Computed values

Ni<sub>2</sub>Mo<sub>3</sub>O<sub>8</sub> (#186)
functional: r2SCAN+U shifted to the HSE06 gap
onset of direct absorption at 1 per μm: 2.82 eV
computed onset above band gap: 0.03 eV
onset of direct absorption at 10 per μm: 3.16 eV
direct absorption at 589 nm: 0.00 per μm
efficiency of an ideal solar cell 0.5 μm thick by direct absorption: 6.8 %

CsAgCdCl<sub>4</sub> (#11)
functional: r2SCAN+rVV10 shifted to the HSE06 gap
onset of direct absorption at 1 per μm: 4.51 eV
computed onset above band gap: 0.67 eV
onset of direct absorption at 10 per μm: 5.58 eV
direct absorption at 589 nm: 0.00 per μm
efficiency of an ideal solar cell 0.5 μm thick by direct absorption: 0.0 %

Cs<sub>2</sub>PbIBrCl<sub>2</sub> (#107)
functional: r2SCAN+rVV10 shifted to the HSE06 gap
onset of direct absorption at 1 per μm: 3.19 eV
computed onset above band gap: 0.01 eV
onset of direct absorption at 10 per μm: 4.19 eV
direct absorption at 589 nm: 0.00 per μm
efficiency of an ideal solar cell 0.5 μm thick by direct absorption: 2.8 %

BaC2O2N2 (R-3c)
functional: r2SCAN shifted to the HSE06 gap
onset of direct absorption at 1 per μm: 6.04 eV
computed onset above band gap: 0.04 eV
onset of direct absorption at 10 per μm: 6.09 eV
direct absorption at 589 nm: 0.00 per μm
efficiency of an ideal solar cell 0.5 μm thick by direct absorption: 0.0 %